Computed values

compound	space group	theory	E_f [eV/atom]
monoclinic Fe2VO5	C2/c	HSE06	-2.02